Computed values

Compound, Symmetry, System, Theory, Result
CuIn2Sn2, "C2/c, monoclinic", +1% biaxial strain in the (100) plane, PBEsol, cell parameter a 6.359 angstrom; lattice parameter b 11.61 angstrom; c lattice constant 6.282 angstrom; mass density 7.605 g/cm^3; average nearest-neighbor distance 2.728 angstrom; shortest bond length from Sn to its first coordination sphere 2.705 angstrom
Mg3Pb5S7Se, "R3m, rhombohedral", -0.8% biaxial strain in the (0001) plane, r2SCAN, cell parameter a 3.980 angstrom; c lattice constant 81.43 angstrom; mass density 6.300 g/cm^3; average nearest-neighbor distance 2.824 angstrom; shortest bond length from Mg to its first coordination sphere 2.662 angstrom; longest Mg–neighbour distance in the first coordination sphere 2.756 angstrom
Ta3NbO10, "Pmm2, orthorhombic", +3% uniaxial strain along [001], r2SCAN, cell parameter a 3.814 angstrom; lattice parameter b 7.235 angstrom; c lattice constant 6.388 angstrom; mass density 7.497 g/cm^3; average nearest-neighbor distance 1.926 angstrom; shortest bond length from Ta to its first coordination sphere 1.914 angstrom
Re2WMoO12, P4mm, +0.8% biaxial strain in the (001) plane, PBEsol, cell parameter a 5.358 angstrom; c lattice constant 7.545 angstrom; mass density 6.471 g/cm^3; average nearest-neighbor distance 1.853 angstrom; shortest bond length from W to its first coordination sphere 1.849 angstrom; longest W–neighbour distance in the first coordination sphere 1.951 angstrom
Sn4S5Se3, "P3m1, trigonal", -4.5% biaxial strain in the (0001) plane, PBE+D3(BJ), cell parameter a 3.558 angstrom; c lattice constant 24.36 angstrom; mass density 5.423 g/cm^3; average nearest-neighbor distance 2.588 angstrom; shortest bond length from Sn to its first coordination sphere 2.551 angstrom; longest Sn–neighbour distance in the first coordination sphere 2.658 angstrom
Au2In3Sn, "R3m, rhombohedral", -, r2SCAN, cell parameter a 4.674 angstrom; c lattice constant 22.84 angstrom; mass density 9.879 g/cm^3; average nearest-neighbor distance 2.842 angstrom
Rb2Mn5Sb4, "Cmcm, orthorhombic", -, PBE, cell parameter a 12.60 angstrom; lattice parameter b 7.182 angstrom; c lattice constant 12.70 angstrom
Hg3S2Se, "P3m1, trigonal", -, PBE, cell parameter a 4.301 angstrom; c lattice constant 10.56 angstrom; mass density 7.309 g/cm^3; average nearest-neighbor distance 2.612 angstrom; shortest bond length from Hg to its first coordination sphere 2.584 angstrom; longest Hg–neighbour distance in the first coordination sphere 2.709 angstrom